First-principles data

Q: What does r2SCAN, with independent particles give for AlFePu (space group P-62m, #189)?
A: The extinction coefficient κ of the film at a wavelength of 365 nm is 2.73 and the thin-film refractive index (n) at λ = 365 nm is 2.32.

Task: estimate the DFT (r2SCAN) result for MgBa2O3 (space group C2/c, #15).
Answer: net magnetization 0.00 μB per atom

Q: What does a fit to the RPA's screening (on r2SCAN's bands) give for AlCuTeSe (space group Cc, #9)?
A: The screening parameter μ is 1.20 Å⁻¹.

Task: estimate the r2SCAN+rVV10 result for SnInSb (space group Pnma, #62).
Answer: theoretical density 7.14 g/cm3, signed distance to the hull of all other phases (positive above) 234 meV/atom, cohesion energy 2.87 eV atom⁻¹ and electronic DOS g(E_F) 0.44 per eV per atom